According to PBEsol, Si: the Si(001) surface with 2 Sn and 1 H added, structure 9cb0a8 has an E − E_start of -0.40 eV.